Simulation summary

When TiTlBr6 (R-3) is calculated with PBEsol, the bulk modulus K is 19 GPa. We ran SevenNet-0 (machine-learned potential) on Ti3SnO (Pm-3m) and found that its bulk modulus K is 137 GPa. When cubic CaZn (Pm-3m, #221) is calculated with PET-OMAD-S (machine-learned potential), the bulk modulus K is 37 GPa. When cubic KTaO<sub>3</sub> (Pm-3m, #221) (input structure in space group P4mm) is calculated with PBEsol, the bulk modulus K is 204 GPa. When it is measured, the bulk modulus is 230 GPa. We ran SevenNet-l3i5 (machine-learned potential) on NiTe (I4/m) and found that its bulk modulus K is 77 GPa. Experimentally, NiTe (P63/mmc) has a bulk modulus of 103 GPa. We ran PBEsol on monoclinic TaIr<sub>5</sub> (C2/m, #12) and found that its bulk modulus K is 358 GPa. When orthorhombic NbPtSi (Imma, #74) is calculated with MACE-MPA-0 (machine-learned potential), the bulk modulus K is 213 GPa. We ran vdW-DF3-opt2 on trigonal As<sub>2</sub>Se<sub>3</sub> (P-3m1, #164) and found that its bulk modulus K is 40 GPa. Experiment gives As2Se3 (amorphous) a bulk modulus of 14.37 GPa (298 K, adiabatic). When tetragonal CaLiGa<sub>3</sub> (I-4m2, #119) is calculated with PET-MAD-S 1.6 (machine-learned potential), the bulk modulus K is 50 GPa. We ran SevenNet-0 (machine-learned potential) on NiPt2Cu4 (R3m) and found that its bulk modulus K is 165 GPa. When tetragonal FePt<sub>4</sub>Pd<sub>4</sub> (I4/mmm, #139) is calculated with PET-OMat-S (machine-learned potential), the bulk modulus K is 160 GPa. When W2PtCo2Si4 (P3m1) is calculated with PBEsol, the bulk modulus K is 214 GPa. When cubic SrMoS<sub>3</sub> (Pm-3m, #221) is calculated with r2SCAN, the bulk modulus K is 95 GPa. When triclinic C<sub>10</sub>H<sub>8</sub>BF<sub>2</sub>N<sub>2</sub> (P-1, #2) is calculated with PET-MAD-S 1.6+D3(BJ) (machine-learned potential), the bulk modulus K is 10 GPa. We ran PET-MAD-S 1.6 (machine-learned potential) on trigonal CsCdBiBr<sub>6</sub> (P-31c, #163) and found that its bulk modulus K is 15 GPa. We ran PBEsol on tetragonal CdZn<sub>4</sub>S<sub>3</sub>Se<sub>2</sub> (I-4m2, #119) and found that its bulk modulus K is 70 GPa.